Computed values

Calculations on MnFeGe2 in P4/mmm (on the lattice of MnFeSi2) with PBEsol+SOC yield a D(E) averaged from about 0.2 eV below to about 0.2 eV above E_F of 0.780 states/eV per atom, a max. atomic spin moment m_s of 0.391 Bohr magnetons and a magnitude of the largest atomic orbital magnetic moment of 0.008 Bohr magnetons.
With GGA-PBEsol, we obtain for PdAuAg2Ga6 in P2 a D(E) averaged from about 0.2 eV below to about 0.2 eV above E_F of 0.345 states/eV per atom.
Calculations on orthorhombic ordered CrTeCl0.5I0.5 in Pmm2 (on the lattice of Cr2Se2ClI) with rev-vdW-DF2 yield a D(E) averaged from about 0.2 eV below to about 0.2 eV above E_F of 0.198 states/eV per atom, a spin polarization near E_F of 77.23 % and a max. atomic spin moment m_s of 3.006 Bohr magnetons.
With HSE06, we obtain for orthorhombic ScPtAuCu in Pmmm (+2.25% biaxial strain in the (001) plane) a D(E) averaged from about 0.2 eV below to about 0.2 eV above E_F of 0.388 states/eV per atom and a Fermi velocity averaged over the Fermi surface of 6.294 10⁵ m/s.
Calculations on tetragonal ordered CdSn0.5Si0.5As2 in I-42m with LDA yield a D(E) averaged from about 0.2 eV below to about 0.2 eV above E_F of 0.125 states/eV per atom.
With r²SCAN, we obtain for tetragonal Ba2IrRhNb2F2 in P-4m2 a D(E) averaged from about 0.2 eV below to about 0.2 eV above E_F of 0.914 states/eV per atom.
With r2SCAN+rVV10, we obtain for trigonal Hf2CoCu3Al2 in P3m1 (+0.8% uniaxial strain along [11-20]) a D(E) averaged from about 0.2 eV below to about 0.2 eV above E_F of 0.483 states/eV per atom, an E_strain of 0.656 meV atom⁻¹ and a uniaxial stress (+ tensile, − compressive) of 1.741 GPa.
With WC, we obtain for RuRhCo6 in Pmm2 a D(E) averaged from about 0.2 eV below to about 0.2 eV above E_F of 1.125 states/eV per atom, a spin polarization near E_F of -9.53 % and a max. atomic spin moment m_s of 1.626 Bohr magnetons.
With GGA-PBEsol, we obtain for cubic ordered Ta0.5Nb0.5W0.5Mo0.5 in F-43m (+0.75% uniaxial strain along [001]) a D(E) averaged from about 0.2 eV below to about 0.2 eV above E_F of 0.615 states/eV per atom, a Fermi velocity averaged over the Fermi surface of 7.685 10⁵ m/s, an E_strain of 0.672 meV atom⁻¹ and a uniaxial stress (+ tensile, − compressive) of 1.983 GPa.
With r²SCAN, we obtain for tetragonal Ba2CoAuN in P4/mmm (+0.5% biaxial strain in the (001) plane) a D(E) averaged from about 0.2 eV below to about 0.2 eV above E_F of 0.452 states/eV per atom, an E_strain of 0.375 meV atom⁻¹ and a mean in-plane stress σ_∥ (positive = tensile) of 0.679 GPa.
With r²SCAN, we obtain for tetragonal Ta2Ge in I4/mmm a D(E) averaged from about 0.2 eV below to about 0.2 eV above E_F of 0.417 states/eV per atom, a Fermi velocity averaged over the Fermi surface of 5.777 10⁵ m/s, a Hill shear modulus of 97.75 GPa, a VRH Young's modulus of 251.6 GPa, a second-order elastic constant C11 of 300.6 GPa and a second-order elastic constant C12 of 146.8 GPa.
Calculations on trigonal Ni3CuIn2 in P3m1 with HSE06 yield a D(E) averaged from about 0.2 eV below to about 0.2 eV above E_F of 0.513 states/eV per atom.
With GGA-PBEsol, we obtain for PbHgSTe in R3m (at 0.5 GPa) a D(E) averaged from about 0.2 eV below to about 0.2 eV above E_F of 0.235 states/eV per atom.
Calculations on orthorhombic IrRh2Fe3Pt2 in Fmmm (on the lattice of IrRh2Fe3Co2) with GGA-PBEsol yield a D(E) averaged from about 0.2 eV below to about 0.2 eV above E_F of 1.121 states/eV per atom, a spin polarization near E_F of 3.54 % and a max. atomic spin moment m_s of 2.568 Bohr magnetons.
Calculations on monoclinic RePd6Au2 in C2/m with r2SCAN-L yield a D(E) averaged from about 0.2 eV below to about 0.2 eV above E_F of 1.146 states/eV per atom.
With GGA-PBEsol, we obtain for cubic TiAgF6 in Fm-3m a D(E) averaged from about 0.2 eV below to about 0.2 eV above E_F of 0.655 states/eV per atom.
Calculations on monoclinic Ir3Cu7 in Cm with r²SCAN yield a D(E) averaged from about 0.2 eV below to about 0.2 eV above E_F of 0.645 states/eV per atom.
With GGA-PBEsol, we obtain for Au2GaSn2 in Cmc21 (-1.2% uniaxial strain along [010]) a D(E) averaged from about 0.2 eV below to about 0.2 eV above E_F of 0.259 states/eV per atom, an E_strain of 0.578 meV atom⁻¹ and a uniaxial stress (+ tensile, − compressive) of -0.768 GPa.
Calculations on orthorhombic Pt3AgCu4 in Pmm2 with r²SCAN yield a D(E) averaged from about 0.2 eV below to about 0.2 eV above E_F of 0.445 states/eV per atom.
With r²SCAN, we obtain for Fe6InSb in P4/mmm (+2.4% biaxial strain in the (001) plane) a D(E) averaged from about 0.2 eV below to about 0.2 eV above E_F of 0.417 states/eV per atom, a spin polarization near E_F of -25.06 %, a max. atomic spin moment m_s of 2.876 Bohr magnetons, an orbital magnetic moment μ_L of the most magnetic species of 0.060 Bohr magnetons, an E_strain of 6.546 meV atom⁻¹ and a mean in-plane stress σ_∥ (positive = tensile) of 2.685 GPa.
Calculations on Cr3Si-type Nb3Pt with r2SCAN-L yield a D(E) averaged from about 0.2 eV below to about 0.2 eV above E_F of 1.329 states/eV per atom.
Calculations on rock-salt YTe with GGA-PBEsol yield a D(E) averaged from about 0.2 eV below to about 0.2 eV above E_F of 0.552 states/eV per atom and a Fermi velocity averaged over the Fermi surface of 8.157 10⁵ m/s.
With r²SCAN, we obtain for Ga3AlNAs3 in P3m1 a D(E) averaged from about 0.2 eV below to about 0.2 eV above E_F of 0.059 states/eV per atom.
With N12, we obtain for PtCuGaAl in F-43m a D(E) averaged from about 0.2 eV below to about 0.2 eV above E_F of 0.227 states/eV per atom and a Fermi velocity averaged over the Fermi surface of 11.22 10⁵ m/s.